compound & space group & case & theory & frequency below which heat is carried in 100 nm grains (50%) [cm-1] & frequency below which heat is carried in 100 nm grains (90%) [cm-1] \\
\hline
Ca4NiO6 & R-3c & at 300 K & r2SCAN+U & 111 & 314 \\
Ca4SbAsO & I4mm, No. 107 & evaluated at temperature T = 600 K & r2SCAN & 64 & 247 \\
Co-Ga compound CoGa3 & P4_2/mnm, No. 136 & evaluated at temperature T = 600 K & r2SCAN & 67 & 250 \\
BaCa2F6 & C2/m & at 300 K & r2SCAN & 66 & 250 \\
zinc beryllium oxide Zn3BeO4 & I-42m, No. 121 & evaluated at temperature T = 600 K & r2SCAN & 91 & 186 \\
manganese niobium oxide Mn4Nb2O9 & P-3c1, No. 165 & evaluated at temperature T = 300 K & r2SCAN+U & 73 & 184 \\
double perovskite Ba2CaTeO6 & - & evaluated at temperature T = 600 K & r2SCAN & 79 & 291 \\
nickel manganese chromium oxide NiMnCr2O6 & R3, No. 146 & evaluated at temperature T = 600 K & r2SCAN+U & 127 & 268 \\
CrW2Te2Se4 & Pc, No. 7 & evaluated at temperature T = 600 K & r2SCAN+rVV10 & 71 & 111 \\
RhAsP & P2_1/c, No. 14 & evaluated at temperature T = 300 K & r2SCAN & 117 & 190 \\
L-LiTa3O8 & - & evaluated at temperature T = 600 K & r2SCAN & 55 & 159 \\
InGeSe & R-3m, No. 166 & evaluated at temperature T = 600 K & r2SCAN+rVV10 & 54 & 109 \\
CdAlSbS & R3m & at 300 K & r2SCAN+rVV10 & 55 & 101 \\
calcium palladium oxide Ca2PdO4 & Pbam, No. 55 & evaluated at temperature T = 300 K & r2SCAN & 139 & 324 \\
neodymium cobalt manganese oxide Nd2CoMnO6 & P2_1/c, No. 14 & evaluated at temperature T = 600 K & r2SCAN+U & 68 & 255 \\
LiAuF4 & C2/c & at 300 K & r2SCAN & 46 & 217 \\
La(CN2)F & P2_1/m, No. 11 & evaluated at temperature T = 600 K & r2SCAN & 63 & 243 \\
Ba2SnBiAs & P21/m & at 300 K & r2SCAN+rVV10 & 26 & 88 \\
PbFCl-type BaHBr & - & evaluated at temperature T = 600 K & r2SCAN+rVV10 & 57 & 100 \\
Tl2CdGeTe4 & I-42m, No. 121 & evaluated at temperature T = 300 K & r2SCAN+rVV10 & 34 & 85 \\
lithium scandium palladium germanide LiScPdGe & F-43m, No. 216 & evaluated at temperature T = 300 K & r2SCAN & 78 & 147 \\
Mg4Te3S & Pmn2_1, No. 31 & evaluated at temperature T = 300 K & r2SCAN+rVV10 & 44 & 80 \\
barium calcium manganese oxide BaCaMn2O5 & P4/mmm, No. 123 & evaluated at temperature T = 600 K & r2SCAN+U & 144 & 318 \\
half-Heusler TiPtGe & F-43m & at 600 K & r2SCAN & 79 & 141 \\